DFT results

compound  space group  theory  formation energy [eV per atom]
InAlN2  P-3m1  PET-OMat-S (machine-learned potential)  -0.43